Calculated properties

With rev-vdW-DF2, we obtain for Ti₂Ni₃ in C2/m a calculated band gap of 0.00 eV.
Calculations on Zn₃PI₃ in Pm with TASK yield a calculated band gap of 3.45 eV.
With GGA-PBEsol, we obtain for Ga₃NAs₂ in I-4m2 (+1.5% biaxial strain in (001), no Poisson relaxation) a calculated band gap of 0.00 eV.
With HSE06 hybrid DFT, we obtain for NiAg3In2 in P-3m1 a calculated band gap of 0.00 eV.